RPBE//r2SCAN+rVV10 run on H-terminated Si(100)-(2×1), one H per dimer atom, etch step (*Si)SiCl3 → *SiCl + SiCl2(g) (SiCl2 leaving; once the site has reacted with 2 HCl), A = 1.18 nm² per surface cell (remark: r2SCAN+rVV10 missed its lab check on barriers) finished: reaction barrier = 1.49 eV, energy barrier of the back reaction from the adsorbed products = 0.60 eV, overall barrier including desorption (largest rise from any state to a later one) = 1.49 eV
r²SCAN run on Mg_Ti in a-TiSi, arithmetic mean over sites (remark: not checked against measurements; a learned potential made the glass; sites were chosen for an easy hop of the host's atom) finished: hopping barrier to a neighbouring vacant Ti site = 0.38 eV
transition-state theory on ωB97M-V//r2SCAN+rVV10 run on a-SiO2 with an OH site density of 4.1 sites/nm², bis(ethylcyclopentadienyl)ruthenium adsorbed on a full inhibitor layer of trimethoxy(phenyl)silane (bound by SiPh(OMe)3 + H* → SiC8H11O2* + CH4O; 2.1 per nm²), less one molecule per cell,, slab cell with a surface area of 1.45 nm² (remark: not checked against measurements; one patch of a glass that a learned potential made; the reference layer relaxed to a lower form; the slab has a lower form; with estimated vibrations) finished: Arrhenius desorption activation energy of the intact molecule at 250 °C = 0.98 eV, log10[k_des,mol (s⁻¹)] at 150 °C = 6.5, log10[k_des,mol (s⁻¹)] at 250 °C = 8.8, log10[k_des,mol (s⁻¹)] at 350 °C = 10.3
transition-state theory on r2SCAN+rVV10 run on bare Mo(110) slab, reaction PhCOOH → C7H5O2* + H* (by C-H scission; PhCOOH = benzoic acid), 10 Pa gas pressure, 1.12 nm² cell (remark: this method missed its lab check on sticking probabilities; assumes that the H is carried off; with estimated vibrations) finished: log10 of the net rate per site in s⁻¹ at 150 °C, for this reaction in the absence of competing ones = 2.1, log10 of the net rate per site in s⁻¹ at 250 °C, for this reaction in the absence of competing ones = 3.9, log10 of the net rate per site in s⁻¹ at 350 °C, for this reaction in the absence of competing ones = 4.3, log10 of the net rate per site in s⁻¹ at 450 °C, for this reaction in the absence of competing ones = 4.2
r2SCAN+rVV10 run on a free-standing (001) film of 6 cation layers cut from polar orthorhombic (Pca21) ZrO2, polar axis c, 1×2 cell, with 1 × (F⁻ added on the positive face and O replaced by F on the negative face) per 53 Å² cell (remark: not checked against measurements) finished: average bond length of 2-fold coordinated F at the positive polar surface = 2.14 Å, mean Bader charge q_B of μ_2-F at the surface on the positive side of the polarization = -0.76 e, average bond length of 2-fold coordinated O at the positive polar surface = 1.98 Å, mean Bader charge q_B of μ_2-O at the surface on the positive side of the polarization = -1.23 e, average bond length of 4-fold coordinated O at the positive polar surface = 2.27 Å, mean Bader charge q_B of μ_4-O at the surface on the positive side of the polarization = -1.37 e
RPBE//rev-vdW-DF2 run on reaction Co(cyclo[C(CHCH3)CHCHCHCH])(EtCp)* → Co(EtCp)* + cyclo[C(CHCH3)CHCHCHCH]* on Co(0001) (remark: this method puts whole depositions too far uphill) finished: ΔE_rxn (species adsorbed separately) = -1.75 eV
optB88-vdW//rev-vdW-DF2 run on surface-bound CH3I on IrSi (011) in the b < a < c axis setting, Si-terminated (remark: the same calculation in rev-vdW-DF2 missed its lab check on binding energies) finished: Gibbs adsorption energy within the harmonic approximation at 200 °C and 10 Pa = 0.46 eV, Gibbs adsorption energy within the harmonic approximation at 300 °C and 10 Pa = 0.68 eV, Gibbs adsorption energy within the harmonic approximation at 400 °C and 10 Pa = 0.90 eV
harmonic transition-state theory on rev-vdW-DF2 run on the reaction TiCpCl3* → TiCpCl2* + Cl* on Si-terminated C54-TiSi2(111) precovered with 18.4 Si per nm², 1.36 nm² cell (remark: this method missed its lab check on clean surfaces' barriers; the surface itself rearranges; the layer rearranges into a lower form than its reference; an adsorbed state may be short-lived; the layer is metastable; only an estimate, as no saddle converged; may be too fast, as any rise to the separated fragments isn't counted; a reactant or product has no intact minimum) finished: log10(k_rev/s⁻¹) at 300 °C, per site at unit coverages = -0.2
optB88-vdW//rev-vdW-DF2 run on reaction Ir(MeCp)(chd)* + O* → Ir(cyclo[C(CH2)CHCHCHCH])(chd)* + OH* on Ir(111) precovered with 5.0 O per nm², 1.61 nm² cell, chd: 1,3-cyclohexadiene (remark: the same calculation in rev-vdW-DF2 missed its lab check on clean surfaces' barriers; the clean surface's cell may differ in width) finished: TS energy shift, covered minus clean surface, gas-referenced = 0.35 eV
PBEsol ΔSCF on r2SCAN+rVV10 geometries run on clean TiN(100) surface, N atom (bonded to 3 C; one of 2 alike) of intact adsorbed 1,3-dimethylimidazol-2-ylidene, adsorption density 0.86 nm⁻² (remark: not checked against measurements; the hole is probably overscreened in this small cell) finished: core-level N 1s binding-energy shift (relative to N bonded to 3 C in gaseous IMe, after adding the adsorbate-free surface's work function) = -1.36 eV
r²SCAN run on cubic copper (Cu) (space group Fm-3m, no. 225), isolated 0.25 nm thick (110) slab, d = 2 ML, current parallel to [1-10], T = 300 K (remark: not checked against measurements) finished: ballistic conductance per unit width at E − E_F = -0.2 eV = 4.26 G₀/nm, ballistic conductance per unit width at E − E_F = -0.1 eV = 4.49 G₀/nm, ballistic conductance per unit width at E − E_F = +0.1 eV = 4.82 G₀/nm, ballistic conductance per unit width at E − E_F = +0.2 eV = 4.98 G₀/nm
scalar-relativistic r2SCAN run on isolated Zn⁰–Rh⁰ atom pair, lowest-energy state found, separate α and β spatial orbitals finished: mean-square total spin ⟨S²⟩ at a distance of 1.3 Å = 0.76, mean-square total spin ⟨S²⟩ at a distance of 1.4 Å = 0.76, mean-square total spin ⟨S²⟩ at a distance of 1.5 Å = 0.75, mean-square total spin ⟨S²⟩ at a distance of 1.6 Å = 0.75, mean-square total spin ⟨S²⟩ at a distance of 1.8 Å = 0.79, mean-square total spin ⟨S²⟩ at a distance of 2 Å = 0.86
r2SCAN with HSE06 band edges run on ZnInGaO4 (space group R3m), B on Ga's site finished: highest stable defect charge state = 2 e, lowest charge state that is stable = 0.00 e
PBE0-D3(BJ)//ωB97X-D3(BJ) run on CH3CHF + H⁻ channel of DEA to gaseous C2H5F, parent molecule: fluoroethane (remark: not checked against measurements) finished: 0 K thermochemical limit for the reaction = 3.42 eV
rev-vdW-DF2 run on Sb on Sn's site beside a vacancy of S in free-standing monolayer 1T-SnS2 (remark: not checked against measurements) finished: formation energy when neutral (from solid Sb, α-Sn and α-S) = 2.00 eV
TASK run on interstitial H near the interface of SiO2 on Si(001) under 1.5% biaxial tension, distance to interface 1 = 5.5 Å, in a-SiO2, CN(O) = 1 at q = +1, CN(Si) = 1 at q = -1 (remark: one site in one model; the same calculation in HSE06 missed its lab check) finished: (+1/-1) charge transition level above the Si VBM = 0.47 eV
r2SCAN on HSE06 geometries run on monoclinic hafnia (space group P2_1/c, no. 14), point defect Cu_{Hf}, charge -1, spin 1, about C1 symmetry, nucleus: Hf with 7 O at 2.03 to 2.26 Å, 3.79 Å from the atom with the most spin (remark: the ground state is unsure) finished: atomic spin population (Voronoi partitioning) = 0.007 electrons
ωB97M-V/SMD//B3LYP-D4 run on aqueous oxidation of the Si-Ge bond of SiH2(GeH3)-GeH3 (a cluster model of SiGe) by peracetic acid with HF, 3 more explicit waters, c(etchant) = 1 mol/L, etchant preassembled, oxidation in one step (remark: this method missed its lab check) finished: G(reactant complex) − G(separated reactants) at 25 °C = 21.1 kJ/mol, Gibbs energy of the transition state relative to the separated reactants (Si-O forms, Ge-O forms, Si-Ge breaks, O-O breaks and 2 H transfers, 25 °C) = 118.7 kJ/mol, G_rel of the product complex (25 °C, reference: infinitely separated reactants) = -406.9 kJ/mol
r²SCAN run on hcp Ru (11-21)[1-100] symmetric tilt grain boundary containing Sn, areal solute density 1/0.84 nm⁻² (remark: not checked against measurements; the host has moments that may be an artifact) finished: free surface segregation energy E_seg (bulk Ru substitutional reference, most stable site on either fracture surface, exothermic negative) = -3.15 eV
B2GP-PLYP-D3(BJ)//ωB97X-D3(BJ) run on the gas-phase ion-pair formation e⁻ + AlMe2(CH2SiMe3) → AlMe2⁺ + CH2SiMe3⁻ + e⁻ (remark: not checked against measurements) finished: 0 K thermochemical limit for the reaction = 8.88 eV
binary-encounter-Bethe (BEB) theory on Hartree-Fock orbitals with an ωB97M-V threshold run on gaseous CFBrI, name: bromofluoroiodomethyl radical (remark: not checked against measurements) finished: total ionization cross section at an incident electron energy of 10 eV = 0.169 Å², total ionization cross section at an incident electron energy of 12 eV = 0.736 Å², total ionization cross section at an incident electron energy of 15 eV = 2.38 Å², total ionization cross section at an incident electron energy of 20 eV = 4.89 Å², total ionization cross section at an incident electron energy of 30 eV = 8.17 Å², total ionization cross section at an incident electron energy of 50 eV = 10.6 Å²
B2GP-PLYP-D3(BJ)//ωB97X-D3(BJ) run on the gas-phase dissociation IrHCl3 → IrCl3 + H (remark: not checked against measurements) finished: ΔE_diss(0 K) = 2.64 eV
GGA-PBEsol run on w-ZnO:Mg with Mg at 66.7% of cation sites, (0001) growth plane, 0% biaxial strain, disorder represented by a single quasi-random Mg32Zn16O48 supercell (remark: not checked against measurements) finished: static relative permittivity ε_r normal to c at constant strain = 6.68, ε_∥(0) for E ∥ c at fixed strain = 7.95
r2SCAN+rVV10 run on cluster of 2 Ag atoms on the bare (0001) surface of α-Al2O3, most stable cluster geometry obtained, surface reaction not included (remark: this method missed its lab check; the flat form isn't level) finished: per-atom dissociation energy of the supported cluster into isolated adatoms = 0.93 eV, single-atom removal energy, referenced to an isolated adatom on the surface = 1.87 eV, E_form per atom (vs. bulk metal) = 1.35 eV, cluster binding energy per atom with respect to atoms in vacuum (> 0 if bound) = 1.82 eV
r2SCAN+rVV10 run on tetragonal (P42/nmc) Hf0.5Zr0.5O2 with Be on 3.12% of the cation sites and compensating vacancies on 1.56% of the O sites, clamped to the polar phase's (111) plane at -2% biaxial strain, in its own lowest orientation, one quasi-random Zr16Hf15BeO63 cell (remark: not checked against measurements; the tetragonal cell is distorted, and is tetragonal only on average) finished: minimum pseudocubic lattice parameter = 5.070 Å, b_pc (a_pc ≤ b_pc ≤ c_pc) = 5.083 Å, maximum pseudocubic lattice parameter = 5.191 Å
r²SCAN run on amorphous mixed oxide of indium, gallium and zinc in the atomic proportions 1:3:2, Zn atom (bonded to 4 O; 3.02 Å from the defect) at an O vacancy (charge +2; the missing O was bonded to 1 In, 1 Ga and 1 Zn; nearest metals In at 2.2 Å, Ga at 2.5 Å, Zn at 2.7 Å, Zn at 3.0 Å and Ga at 3.8 Å) (remark: such values missed their lab check; a learned potential made the glass; includes a lasting rearrangement of the glass) finished: ⁶⁷Zn NMR quadrupolar coupling parameter C_Q = 39.9 MHz, η_Q = 0.03
harmonic transition-state theory on optB88-vdW//rev-vdW-DF2 run on SiCl3F* → SiCl3* + F* on the Si-terminated NiSi2(111) surface (remark: the same calculation in rev-vdW-DF2 missed its lab check on barriers; only an estimate, as no saddle converged) finished: log10 of the forward rate coefficient in s⁻¹ at 200 °C = 3.6, log10 of the forward rate coefficient in s⁻¹ at 300 °C = 5.1, log10 of the forward rate coefficient in s⁻¹ at 400 °C = 6.1, log10(k_rev/s⁻¹) at 300 °C, per site at unit coverages = -2.0, log10 of the probability of reaction per surface impingement from the gas at 300 °C = -7.0
a collision-limit estimate on r2SCAN-D4//PBE0-D3(BJ) run on gas-phase reaction [Ti(OEt)4]2 → 2 Ti(OEt)4 (remark: not checked against measurements) finished: upper-bound log10 k(p→∞) at 200 °C, with k in s⁻¹ = 10.9, upper-bound log10 k(p→∞) at 300 °C, with k in s⁻¹ = 12.8
rev-vdW-DF2 on r2SCAN+rVV10 geometries run on amorphous organosilicate dielectric (SiCOH) containing one -CH3 group per silicon atom (simulated as Si22C22O33H66), reaction Si-CH3 + H2 → Si-H + CH4 of one molecule with one Si-CH3 bond, one representative site, d(Si–C) = 1.84 Å, attacked Si bound to 3 O + 1 C, leaving C to 3 H + 1 Si, ∠Si–C–X = 111°, 111°, 111° (remark: the same calculation in r2SCAN+rVV10 missed its lab check on reaction energies; the glass is a bond-switching model) finished: reaction energy E_rxn (w.r.t. the isolated molecule and bare glass, by-product outgassed, negative if downhill) = -0.06 eV
RPBE//r2SCAN+rVV10 run on AlN(10-10) surface carrying 19.4 adsorbed fluorine atoms per nm², with no adsorbates beforehand, reaction F(g) → F(surface), A = 0.93 nm² per surface cell (remark: not checked against measurements; a rebuilt layer, which a real surface needn't reach) finished: mean energy of reaction for building up this coverage from zero = -4.40 eV
a collision-limit estimate on CCSD(T)//PBE0-D3(BJ) run on gas-phase reaction PBr3 → PBr2 + Br (remark: not checked against measurements) finished: upper-bound log10 k(p→∞) at 200 °C, with k in s⁻¹ = -10.1, upper-bound log10 k(p→∞) at 300 °C, with k in s⁻¹ = -5.4, upper-bound log10 k(p→∞) at 400 °C, with k in s⁻¹ = -2.1
B2GP-PLYP-D3(BJ)//ωB97X-D3(BJ) run on the gas-phase dissociative ionization e⁻ + SiF(NH2) → Si(NH2) + F⁺ + 2 e⁻ (remark: not checked against measurements) finished: 0 K thermochemical limit for the reaction = 23.64 eV